1. hexagonal lithium barium antimonide LiBaSb (P6₃/mmc, no. 194): r²SCAN+rVV10 r2SCAN BTE phonon thermal conductivity κph in the direction of poorest heat conduction at 300 K 3.49 W m⁻¹ K⁻¹, off-diagonal share of the lattice thermal conductivity at 300 K from r2SCAN Boltzmann transport 1 %, average relative linewidth ⟨Γ/ω⟩ at 300 K from the r2SCAN phonon Boltzmann equation 0.8 %, highest-to-lowest directional ratio of lattice thermal conductivity κl at 300 K obtained by solving the BTE with r2SCAN force constants 1.11, phonon mean free path at 50% cumulative lattice thermal conductivity at 300 K (BTE, r2SCAN) 25.4 nm, average lattice thermal conductivity κL at 300 K without isotope scattering (Boltzmann transport equation, r2SCAN) 3.85 W m⁻¹ K⁻¹
2. orthorhombic ytterbium bromide YbBr₂ (Pnnm, no. 58): r²SCAN+rVV10 r2SCAN BTE phonon thermal conductivity κph in the direction of poorest heat conduction at 300 K 0.93 W m⁻¹ K⁻¹, relative coherence contribution to the lattice thermal conductivity at 300 K (dispersion-corrected r2SCAN) 8 %, mean relative phonon linewidth at 300 K (dispersion-corrected r2SCAN) 3.9 %, highest-to-lowest directional ratio of lattice thermal conductivity κl at 300 K obtained by solving the BTE with r2SCAN force constants 1.31, phonon mean free path at 50% cumulative lattice thermal conductivity at 300 K (BTE, r2SCAN) 12.7 nm, average lattice thermal conductivity κL at 300 K without isotope scattering (Boltzmann transport equation, r2SCAN) 1.08 W m⁻¹ K⁻¹
3. KP (P212121): r²SCAN+rVV10 r2SCAN BTE phonon thermal conductivity κph in the direction of poorest heat conduction at 300 K 0.87 W m⁻¹ K⁻¹, relative coherence contribution to the lattice thermal conductivity at 300 K (dispersion-corrected r2SCAN) 16 %, mean relative phonon linewidth at 300 K (dispersion-corrected r2SCAN) 3.0 %, highest-to-lowest directional ratio of lattice thermal conductivity κl at 300 K obtained by solving the BTE with r2SCAN force constants 1.97, phonon mean free path at 50% cumulative lattice thermal conductivity at 300 K (BTE, r2SCAN) 7.3 nm, average lattice thermal conductivity κL at 300 K without isotope scattering (Boltzmann transport equation, r2SCAN) 1.16 W m⁻¹ K⁻¹
4. monoclinic rubidium scandium telluride RbSc₅Te₈ (C2/m, no. 12): r²SCAN+rVV10 r2SCAN BTE phonon thermal conductivity κph in the direction of poorest heat conduction at 300 K 0.68 W m⁻¹ K⁻¹, relative coherence contribution to the lattice thermal conductivity at 300 K (dispersion-corrected r2SCAN) 13 %, mean relative phonon linewidth at 300 K (dispersion-corrected r2SCAN) 2.8 %, highest-to-lowest directional ratio of lattice thermal conductivity κl at 300 K obtained by solving the BTE with r2SCAN force constants 2.44, phonon mean free path at 50% cumulative lattice thermal conductivity at 300 K (BTE, r2SCAN) 9.0 nm, average lattice thermal conductivity κL at 300 K without isotope scattering (Boltzmann transport equation, r2SCAN) 1.07 W m⁻¹ K⁻¹
5. trigonal lithium scandium telluride LiScTe₂ (P3̄m1, no. 164): r²SCAN+rVV10 r2SCAN BTE phonon thermal conductivity κph in the direction of poorest heat conduction at 300 K 1.40 W m⁻¹ K⁻¹, off-diagonal share of the lattice thermal conductivity at 300 K from r2SCAN Boltzmann transport 4 %, average relative linewidth ⟨Γ/ω⟩ at 300 K from the r2SCAN phonon Boltzmann equation 5.5 %, highest-to-lowest directional ratio of lattice thermal conductivity κl at 300 K obtained by solving the BTE with r2SCAN force constants 2.41, phonon mean free path at 50% cumulative lattice thermal conductivity at 300 K (BTE, r2SCAN) 18.3 nm, average lattice thermal conductivity κL at 300 K without isotope scattering (Boltzmann transport equation, r2SCAN) 2.76 W m⁻¹ K⁻¹